Calculated properties

We ran r2SCAN meta-GGA on LuRhIn5 (space group P4/mmm) and found that its volume is 22 Å³/atom.